Formula  Space group  Method  Result
BaRhGa4  Pmma  r2SCAN meta-GGA  number of electrons in occupied 5p states per Ba atom 5.9; occupied Ba 5p band center relative to the Fermi level -13.63 eV; number of electrons in occupied 4d states per Rh atom 8.4; occupied Rh 4d band center relative to the Fermi level -2.94 eV; number of electrons in occupied 4s states per Ga atom 1.2; occupied Ga 4s band center relative to the Fermi level -6.07 eV
trifluorophenylboronic acid  P-1  r2SCAN+rVV10  number of electrons in occupied 2p states per O atom 4.9; normalized first moment of the occupied O 2p projected density of states about the VBM -4.54 eV; number of electrons in occupied 2p states per F atom 5.2; normalized first moment of the occupied F 2p projected density of states about the VBM -6.04 eV
VMoO5  P1  r2SCAN+U+rVV10  number of electrons in occupied 3d states per V atom 3.0; normalized first moment of the occupied V 3d projected density of states about the VBM -3.88 eV; number of electrons in occupied 4d states per Mo atom 3.3; normalized first moment of the occupied Mo 4d projected density of states about the VBM -5.79 eV; number of electrons in occupied 2p states per O atom 4.7; normalized first moment of the occupied O 2p projected density of states about the VBM -4.20 eV
Bi1 Cu1 Hf2  P2_1/m  r2SCAN meta-GGA  number of electrons in occupied 6p states per Bi atom 3.7; occupied Bi 6p band center relative to the Fermi level -3.71 eV
Br12 Cs1 V3  R3c  r2SCAN+U+rVV10  number of electrons in occupied 5p states per Cs atom 6.0; occupied Cs 5p band center relative to the Fermi level -7.75 eV; number of electrons in occupied 3d states per V atom 3.5; occupied V 3d band center relative to the Fermi level -2.71 eV; number of electrons in occupied 4p states per Br atom 5.3; occupied Br 4p band center relative to the Fermi level -2.68 eV
Ba2 Br1 O2 S1 Sb1  P2_1/m  r2SCAN+rVV10  number of electrons in occupied 5p states per Ba atom 5.9; normalized first moment of the occupied Ba 5p projected density of states about the VBM -11.30 eV; number of electrons in occupied 5s states per Sb atom 1.4; normalized first moment of the occupied Sb 5s projected density of states about the VBM -6.59 eV; number of electrons in occupied 5p states per Sb atom 1.9; normalized first moment of the occupied Sb 5p projected density of states about the VBM -3.08 eV
V12CuAl3  Pmmm  r2SCAN meta-GGA  number of electrons in occupied 3d states per V atom 4.0; occupied V 3d band center relative to the Fermi level -1.49 eV; number of electrons in occupied 3d states per Cu atom 9.6; occupied Cu 3d band center relative to the Fermi level -3.84 eV; number of electrons in occupied 3p states per Al atom 2.6; occupied Al 3p band center relative to the Fermi level -2.70 eV
CdInF5  C2/c  r2SCAN meta-GGA  number of electrons in occupied 2p states per F atom 5.7; normalized first moment of the occupied F 2p projected density of states about the VBM -1.67 eV
Au3 La2 Zn5  Ibam  r2SCAN meta-GGA  number of electrons in occupied 5d states per La atom 2.5; occupied La 5d band center relative to the Fermi level -2.43 eV; number of electrons in occupied 4f states per La atom 0.2; occupied La 4f band center relative to the Fermi level -1.87 eV; number of electrons in occupied 5d states per Au atom 9.7; occupied Au 5d band center relative to the Fermi level -4.98 eV
Cu1 Mo2 O8 Sb1  C2/c  r2SCAN meta-GGA  number of electrons in occupied 3d states per Cu atom 9.5; normalized first moment of the occupied Cu 3d projected density of states about the VBM -1.02 eV; number of electrons in occupied 4d states per Mo atom 3.4; normalized first moment of the occupied Mo 4d projected density of states about the VBM -6.02 eV; number of electrons in occupied 5s states per Sb atom 1.6; normalized first moment of the occupied Sb 5s projected density of states about the VBM -7.14 eV
C2 Ca1 La1 Ni8  P6/mmm  r2SCAN meta-GGA  number of electrons in occupied 5d states per La atom 2.6; occupied La 5d band center relative to the Fermi level -2.72 eV; number of electrons in occupied 4f states per La atom 0.3; occupied La 4f band center relative to the Fermi level -1.72 eV; number of electrons in occupied 3d states per Ni atom 8.8; occupied Ni 3d band center relative to the Fermi level -2.09 eV
ThCu2In  P63/mmc  r2SCAN meta-GGA  number of electrons in occupied 6d states per Th atom 3.2; occupied Th 6d band center relative to the Fermi level -2.40 eV; number of electrons in occupied 5f states per Th atom 0.5; occupied Th 5f band center relative to the Fermi level -1.90 eV; number of electrons in occupied 3d states per Cu atom 9.7; occupied Cu 3d band center relative to the Fermi level -3.25 eV
Sr2MgO2Cl2  I4/mmm  r2SCAN meta-GGA  number of electrons in occupied 2p states per O atom 5.5; normalized first moment of the occupied O 2p projected density of states about the VBM -1.44 eV; number of electrons in occupied 3p states per Cl atom 5.7; normalized first moment of the occupied Cl 3p projected density of states about the VBM -3.43 eV
In2 Pd3 Zn1 Zr3  Amm2  r2SCAN meta-GGA  number of electrons in occupied 4d states per Zr atom 3.0; occupied Zr 4d band center relative to the Fermi level -2.21 eV; number of electrons in occupied 4d states per Pd atom 9.2; occupied Pd 4d band center relative to the Fermi level -3.79 eV; number of electrons in occupied 3d states per Zn atom 9.9; occupied Zn 3d band center relative to the Fermi level -7.19 eV
In2GaSn2  C2/m  r2SCAN meta-GGA  number of electrons in occupied 5s states per In atom 1.4; occupied In 5s band center relative to the Fermi level -4.42 eV; number of electrons in occupied 5p states per In atom 1.6; occupied In 5p band center relative to the Fermi level -3.91 eV; number of electrons in occupied 4s states per Ga atom 1.3; occupied Ga 4s band center relative to the Fermi level -5.38 eV
As2 In1 K2 Na1  Ibam  r2SCAN+rVV10  number of electrons in occupied 3p states per K atom 6.0; normalized first moment of the occupied K 3p projected density of states about the VBM -14.54 eV; number of electrons in occupied 5s states per In atom 1.1; normalized first moment of the occupied In 5s projected density of states about the VBM -5.44 eV; number of electrons in occupied 5p states per In atom 1.8; number of electrons in occupied 4s states per As atom 1.7
As1 O1 Pt1 Sr4  I4mm  r2SCAN+rVV10  number of electrons in occupied 5d states per Pt atom 9.6; occupied Pt 5d band center relative to the Fermi level -2.74 eV; number of electrons in occupied 4s states per As atom 1.8; occupied As 4s band center relative to the Fermi level -10.27 eV; number of electrons in occupied 4p states per As atom 4.9; occupied As 4p band center relative to the Fermi level -2.16 eV
Ce1 Mg1 S3 Tl1  Pnma  r2SCAN+rVV10  number of electrons in occupied 6s states per Tl atom 1.9; normalized first moment of the occupied Tl 6s projected density of states about the VBM -5.24 eV; number of electrons in occupied 6p states per Tl atom 0.9; number of electrons in occupied 5d states per Ce atom 1.7; number of electrons in occupied 4f states per Ce atom 1.2; normalized first moment of the occupied Ce 4f projected density of states about the VBM -0.30 eV
Ru2RhPt  P4mm  r2SCAN meta-GGA  number of electrons in occupied 4d states per Ru atom 7.1; occupied Ru 4d band center relative to the Fermi level -3.20 eV; number of electrons in occupied 4d states per Rh atom 8.2; occupied Rh 4d band center relative to the Fermi level -2.92 eV; number of electrons in occupied 5d states per Pt atom 8.9; occupied Pt 5d band center relative to the Fermi level -3.96 eV
C2 K1 Ni1 O6  R-3  r2SCAN+U  number of electrons in occupied 3p states per K atom 6.0; occupied K 3p band center relative to the Fermi level -11.44 eV; number of electrons in occupied 3d states per Ni atom 8.1; occupied Ni 3d band center relative to the Fermi level -2.88 eV; number of electrons in occupied 2p states per C atom 1.3; occupied C 2p band center relative to the Fermi level -6.37 eV
As1 In1 O3  Pnma  r2SCAN meta-GGA  number of electrons in occupied 5s states per In atom 0.6; normalized first moment of the occupied In 5s projected density of states about the VBM -6.18 eV; number of electrons in occupied 5p states per In atom 0.8; normalized first moment of the occupied In 5p projected density of states about the VBM -4.59 eV; number of electrons in occupied 4s states per As atom 1.3; normalized first moment of the occupied As 4s projected density of states about the VBM -7.09 eV
Ba3Co3(TeO6)(PO4)2  P321  r2SCAN+U  number of electrons in occupied 5p states per Ba atom 5.9; normalized first moment of the occupied Ba 5p projected density of states about the VBM -11.28 eV; number of electrons in occupied 3d states per Co atom 7.2; normalized first moment of the occupied Co 3d projected density of states about the VBM -2.50 eV; number of electrons in occupied 3p states per P atom 1.1; normalized first moment of the occupied P 3p projected density of states about the VBM -6.14 eV
Ac1 Cs3 O8 Ta2  P-3m1  r2SCAN meta-GGA  number of electrons in occupied 5p states per Cs atom 5.9; normalized first moment of the occupied Cs 5p projected density of states about the VBM -6.46 eV; number of electrons in occupied 6d states per Ac atom 1.1; normalized first moment of the occupied Ac 6d projected density of states about the VBM -2.22 eV; number of electrons in occupied 5f states per Ac atom 0.5; normalized first moment of the occupied Ac 5f projected density of states about the VBM -1.64 eV
Mo6 Nb5 Ti1  Immm  r2SCAN meta-GGA  number of electrons in occupied 3d states per Ti atom 2.8; occupied Ti 3d band center relative to the Fermi level -1.36 eV; number of electrons in occupied 4d states per Nb atom 4.2; occupied Nb 4d band center relative to the Fermi level -2.07 eV; number of electrons in occupied 4d states per Mo atom 5.3; occupied Mo 4d band center relative to the Fermi level -1.92 eV